Task: estimate the r²SCAN result for a (100) thin film of intermetallic Hf<sub>3</sub>Al<sub>2</sub> (with a thickness of about 11 Å).
Answer: density of states N(E) averaged over approximately E<sub>F</sub> ± 0.2 eV 0.984 states/eV per atom

Q: What does vdW-DF3-opt1 give for the (10-10) surface of AgF (space group P63/mmc) (13.2 Å film)?
A: The density of states N(E) averaged over approximately E<sub>F</sub> ± 0.2 eV is 0.160 states/eV per atom.

Task: estimate the vdW-DF3-opt1 result for the (010) surface of Y2Rh2In (space group Immm) (5.8 Å film).
Answer: density of states N(E) averaged over approximately E<sub>F</sub> ± 0.2 eV 0.783 states/eV per atom

Task: estimate the OFR2 result for rhombohedral vanadium molybdenum carbide VMo<sub>2</sub>C<sub>2</sub> (space group R-3m, no. 166).
Answer: density of states N(E) averaged over approximately E<sub>F</sub> ± 0.2 eV 0.554 states/eV per atom

Task: estimate the rev-vdW-DF2 result for a (100)-oriented surface of triclinic palladium tin arsenide Pd<sub>8</sub>SnAs<sub>2</sub> (space group P-1, no. 2) (4.5-Å-thick slab).
Answer: density of states N(E) averaged over approximately E<sub>F</sub> ± 0.2 eV 0.418 states/eV per atom

Q: What does r²SCAN give for a (100)-oriented surface of tetragonal intermetallic Ca<sub>2</sub>LaAu<sub>2</sub> (space group P4/mbm, no. 127) (11.8-Å-thick slab) (remark: doubtful)?
A: The density of states N(E) averaged over approximately E<sub>F</sub> ± 0.2 eV is 0.721 states/eV per atom.

Task: estimate the HSE result for tetragonal intermetallic Zr<sub>4</sub>AuAg (space group P4/mmm, no. 123).
Answer: density of states N(E) averaged over approximately E<sub>F</sub> ± 0.2 eV 0.359 states/eV per atom

Task: estimate the GGA-PBEsol result for a (001) thin film of intermetallic ScZr<sub>8</sub> (~9 Å thick, outermost Sc replaced by Hf).
Answer: density of states N(E) averaged over approximately E<sub>F</sub> ± 0.2 eV 2.011 states/eV per atom

Task: estimate the optPBE-vdW result for tetragonal intermetallic Zr<sub>4</sub>Zn<sub>3</sub>Al (space group P4/mmm, no. 123).
Answer: density of states N(E) averaged over approximately E<sub>F</sub> ± 0.2 eV 0.701 states/eV per atom

Task: estimate the HSEsol result for a (010)-oriented surface of monoclinic Ti<sub>2</sub>Nb<sub>2</sub>CN<sub>3</sub> (space group C2/m, no. 12) (7.6-Å-thick slab).
Answer: density of states N(E) averaged over approximately E<sub>F</sub> ± 0.2 eV 0.244 states/eV per atom

Q: What does r2SCAN+D3(BJ)-ATM give for YGaGe (space group P3m1)?
A: The density of states N(E) averaged over approximately E<sub>F</sub> ± 0.2 eV is 0.142 states/eV per atom.

Task: estimate the HSE result for a (100)-oriented surface of tetragonal LaFeCN (space group P4/nmm, no. 129) (7.2-Å-thick slab).
Answer: density of states N(E) averaged over approximately E<sub>F</sub> ± 0.2 eV 0.281 states/eV per atom

Task: estimate the r2SCAN+rVV10 result for a (001)-oriented surface of orthorhombic niobium nickel arsenide NbNiAs (space group Pnma, no. 62) (7.2-Å-thick slab).
Answer: density of states N(E) averaged over approximately E<sub>F</sub> ± 0.2 eV 0.579 states/eV per atom

Task: estimate the r2SCAN+SOC result for a (10-11)-oriented surface of rhombohedral intermetallic Au<sub>6</sub>AgSn<sub>8</sub> (space group R-3, no. 148) (13.1-Å-thick slab) (remark: doubtful).
Answer: density of states N(E) averaged over approximately E<sub>F</sub> ± 0.2 eV 0.365 states/eV per atom

Task: estimate the SG4 result for a (110)-oriented surface of orthorhombic titanium gallium oxide Ti<sub>3</sub>GaO (space group Cmcm, no. 63) (11.8-Å-thick slab).
Answer: density of states N(E) averaged over approximately E<sub>F</sub> ± 0.2 eV 0.900 states/eV per atom

Q: What does HSE give for the (100) surface of Nb8Co (space group I4/mmm) (19.2 Å film)?
A: The density of states N(E) averaged over approximately E<sub>F</sub> ± 0.2 eV is 0.723 states/eV per atom.

Task: estimate the HSE result for a (100) film of Zn2InAl2 (about 10 Å thick (on the ordered crystal's own axes), with Tl for the outermost In).
Answer: density of states N(E) averaged over approximately E<sub>F</sub> ± 0.2 eV 0.337 states/eV per atom

Q: What does r²SCAN give for a (100)-oriented surface of tetragonal LaRhNiSnSb (space group P4/nmm, no. 129) (4.4-Å-thick slab)?
A: The density of states N(E) averaged over approximately E<sub>F</sub> ± 0.2 eV is 0.603 states/eV per atom.

Q: What does optB88-vdW give for a (100)-oriented surface of tetragonal zirconium tantalum silicide ZrTaSi (space group P4/nmm, no. 129) (7.6-Å-thick slab)?
A: The density of states N(E) averaged over approximately E<sub>F</sub> ± 0.2 eV is 0.991 states/eV per atom.

Q: What does HSE give for a (001)-oriented surface of tetragonal hafnium titanium nitride HfTi<sub>4</sub>N<sub>4</sub> (space group I4/m, no. 87) (8.4-Å-thick slab)?
A: The density of states N(E) averaged over approximately E<sub>F</sub> ± 0.2 eV is 0.347 states/eV per atom.

Task: estimate the GGA-PBEsol result for a (001)-oriented surface of orthorhombic zirconium cobalt silicide ZrCoSi (space group Pnma, no. 62) (7.0-Å-thick slab).
Answer: density of states N(E) averaged over approximately E<sub>F</sub> ± 0.2 eV 0.988 states/eV per atom

Task: estimate the HISS result for a (100)-oriented surface of monoclinic Hf<sub>5</sub>C<sub>4</sub>N (space group C2/m, no. 12) (4.7-Å-thick slab).
Answer: density of states N(E) averaged over approximately E<sub>F</sub> ± 0.2 eV 0.549 states/eV per atom

Q: What does HSE give for tetragonal calcium platinum phosphide CaPt<sub>3</sub>P (space group I4mm, no. 107)?
A: The density of states N(E) averaged over approximately E<sub>F</sub> ± 0.2 eV is 0.504 states/eV per atom.

Q: What does r²SCAN give for a (110)-oriented surface of tetragonal intermetallic WRu<sub>2</sub>Ga (space group P4/mmm, no. 123) (6.3-Å-thick slab)?
A: The density of states N(E) averaged over approximately E<sub>F</sub> ± 0.2 eV is 0.844 states/eV per atom.